Simulation summary

LaIr5 deposited on InGaP2(001) | r2SCAN with HSE06 band edges (remark: this method failed its lab check) | Schottky barrier height for electrons 0.67 eV | Schottky barrier height for holes 1.07 eV
largely disordered OsTl on amorphous HfO2 with 7 O/nm² between them | r2SCAN with HSE06 band edges (remark: a learned potential made the glass; doubtful) | Schottky barrier height for holes 2.823 eV
TaZr/amorphous HfO2 interface | r2SCAN (remark: a learned potential made the glass) | work function of the separated electrode 3.524 eV | unrelaxed work of adhesion 3.414 J/m²
rhombohedral RbYS2(11-20) with an orthorhombic GeSe(100) overlayer | r2SCAN+rVV10 | work per unit area to separate the interface into two free surfaces 0.49 J/m² | closest atomic contact across the interface 2.39 Å | interfacial dipole shift 1.16 eV
4H-SiC channel with an amorphous Ba0.7Sc0.3O1.15 dielectric | r2SCAN with hybrid band edges (remark: a learned potential made the glass) | VBO (barrier for holes) 1.342 eV
TiAl(101)–NiGe(210) (MnP type) interface | r2SCAN+rVV10 (remark: this method failed its lab check) | reversible work per unit area to separate the interface into two free surfaces 2.84 J/m² | metal–substrate work of adhesion Wa (not exceeding 2σ_metal) 2.84 J/m² | angle of contact 67 deg
Pbcn CaNb2O6(110) on P21/c La2Si2O7(011) | r2SCAN+rVV10 with HSE06 band edges | VBO (CaNb2O6 relative to La2Si2O7) -1.32 eV | CBO (CaNb2O6 relative to La2Si2O7) -2.99 eV
F-43m GaAs(110) on R-3m KDyS2(10-14) | r2SCAN+rVV10 with HSE06 band edges (remark: 4f levels left out) | VBO (GaAs relative to KDyS2) 1.51 eV | CBO (GaAs relative to KDyS2) -0.34 eV
TiO2(101) [I41/amd] with a MAX-phase Ti2AlN(0001) overlayer | r2SCAN+rVV10 (remark: this method failed a lab check: work of separation) | work per unit area to separate the interface into two free surfaces 3.15 J/m²
trigonal BaMg2P2(0001) with a rhombohedral Sb2Te2Se(0001) overlayer | r2SCAN+rVV10 | work per unit area to separate the interface into two free surfaces 0.49 J/m² | closest atomic contact across the interface 2.95 Å | interfacial dipole shift 0.55 eV
tetragonal BaMoO4(001) with a PbFCl-type LaSF(001) overlayer | r2SCAN+rVV10 | work per unit area to separate the interface into two free surfaces 0.95 J/m² | closest atomic contact across the interface 2.57 Å | interfacial dipole shift 1.16 eV
monolayer PbI2 stacked on monolayer GaSe | r2SCAN+rVV10 | areal binding energy 9.81 meV Å⁻² | interlayer spacing 3.67 Å | dipole-induced potential step at the interface -0.024 eV
Cmcm HfGe2(021) on Ibam SiS2(110) | r2SCAN+rVV10 (remark: this method failed a lab check: work of separation) | work per unit area to separate the interface into two free surfaces 0.19 J/m²
largely disordered PdTi on amorphous ZrO2 with 7 O/nm² between them | r2SCAN (remark: a learned potential made the glass; this method failed its lab check) | effective work function 3.831 eV
Ru(0001)–NbB(010) (CrB type) interface | r2SCAN+rVV10 | reversible work per unit area to separate the interface into two free surfaces 5.13 J/m² | metal–substrate work of adhesion Wa (not exceeding 2σ_metal) 5.13 J/m² | angle of contact 54 deg | interfacial separation 2.17 Å
fcc Pt(100)/cubic ZnSe2(100) interface | r2SCAN+rVV10 with HSE06 band edges (remark: this method failed a lab check: a barrier's change between two metals on one substrate) | Schottky barrier height for electrons 1.51 eV | Schottky barrier height for holes 0.14 eV
ZrSSe on MoSi2N4 | r2SCAN+rVV10 | areal binding energy 16.57 meV Å⁻² | interlayer spacing 3.38 Å | dipole-induced potential step at the interface 0.133 eV
cubic LuMg(100)/tetragonal BaTiO3(100) interface | r2SCAN+rVV10 with HSE06 band edges (remark: this method failed a lab check: a barrier's change between two metals on one substrate) | Schottky barrier height for electrons 0.07 eV | Schottky barrier height for holes 3.21 eV
trigonal La2O3(0001) with a hexagonal Sc5Si3(0001) overlayer | r2SCAN+rVV10 (remark: this method failed a lab check: work of separation) | work per unit area to separate the interface into two free surfaces 1.50 J/m²
tetragonal AlGaAs2(100) [zincblende (110)]/tetragonal Ga2AsP(112) [zincblende (110)] heterointerface, coincidence cell 4 | HSE06 (remark: not checked against measurements) | VBO (AlGaAs2 relative to Ga2AsP) -0.02 eV | CBO (AlGaAs2 relative to Ga2AsP) -0.02 eV
tetragonal Co2B(110) with a hexagonal Dy(0001) overlayer | r2SCAN+rVV10 | work per unit area to separate the interface into two free surfaces 4.42 J/m² | closest atomic contact across the interface 2.54 Å | Φ(Dy) − Φ(Co2B) -1.42 eV
rhombohedral BaTiO3(11-20) with an orthorhombic BaZnF4(010) overlayer | r2SCAN+rVV10 | work per unit area to separate the interface into two free surfaces 1.01 J/m² | closest atomic contact across the interface 2.04 Å | interfacial dipole shift 0.14 eV
Ge–AlGaAs (81.25% Al) heterointerface, pseudomorphic on Ge(110) | HSE06 with spin–orbit coupling | VBO (Ge relative to Al0.8125Ga0.1875As) 1.131 eV | calculated band gap of Ge 0.716 eV | calculated band gap of Al0.8125Ga0.1875As 1.959 eV
hexagonal WSe2(0001) with a monoclinic ScAl3N4(010) [wurtzite (11-20)] overlayer | r2SCAN+rVV10 | work per unit area to separate the interface into two free surfaces 0.41 J/m² | closest atomic contact across the interface 3.00 Å | interfacial dipole shift -0.07 eV
cubic GaSb(100)/cubic CaS(100) heterointerface | r2SCAN+rVV10 with HSE06 band edges | VBO (GaSb relative to CaS) 2.31 eV | CBO (GaSb relative to CaS) -0.47 eV
hexagonal CaAgAs(10-10) with a hexagonal SrIn2P2(0001) overlayer | r2SCAN+rVV10 | work per unit area to separate the interface into two free surfaces 1.96 J/m² | closest atomic contact across the interface 2.60 Å | interfacial dipole shift 0.31 eV
CuGa2 deposited on Si(100) | r2SCAN with HSE06 band edges (remark: this method failed its lab check) | Schottky barrier height for electrons 0.67 eV | Schottky barrier height for holes 0.45 eV
monolayer PtSeTe stacked on monolayer MoSeTe | r2SCAN+rVV10 with HSE06 band edges (remark: this method failed a lab check: barrier for holes) | VBO (MoSeTe relative to PtSeTe) -0.252 eV
hexagonal InGaO3(11-20) with a cubic CoAl(110) overlayer | r2SCAN+rVV10 | closest atomic contact across the interface 1.82 Å | interfacial dipole shift 0.81 eV
Rh deposited on BP(110) | r2SCAN with HSE06 band edges (remark: this method failed a lab check: a barrier's change between two contacts on one III–V crystal; this method failed a lab check: a barrier's change between two nitrides or other such compounds on Si or Ge) | Schottky barrier height for electrons 1.48 eV | Schottky barrier height for holes 0.46 eV
cubic RbH(100) with a tetragonal InGaP2(100) [zincblende (110)] overlayer | r2SCAN+rVV10 | work per unit area to separate the interface into two free surfaces 0.65 J/m² | closest atomic contact across the interface 1.85 Å | interfacial dipole shift 2.88 eV
hexagonal MoN(11-20)/monoclinic Ta2O5(100) interface | r2SCAN+rVV10 with HSE06 band edges (remark: this method failed a lab check: a barrier's change between two metals on one substrate) | Schottky barrier height for electrons 1.09 eV | Schottky barrier height for holes 3.60 eV